Within DFT (r2SCAN), substitutional Hg on the Hf site (Hg<sub>Hf</sub>) in monoclinic hafnium oxide (overall spin moment 1 μB when the defect charge is +1, 0 μB when it is 0) (remark: this method missed its lab check) is found to have a donor level (+/0) above E<sub>v</sub> of 0.54 eV and a donor level (+/0) below E<sub>c</sub> of 4.05 eV. Within DFT (r2SCAN), a pair made of substitutional B on the Si site and the O interstitial (B<sub>Si</sub>–O<sub>i</sub>) in 4H-silicon carbide (P6<sub>3</sub>mc, No. 186) (minimum-energy configuration at every charge state) (remark: not checked against measurements) is found to have an acceptor level (0/-) above E<sub>v</sub> of 0.75 eV, a d(E<sub>T</sub> − E<sub>V</sub>)/dp, 0/-1 level of -15 meV/GPa and a linear pressure coefficient of E<sub>CBM</sub> − ε(0/-1) of 18 meV/GPa.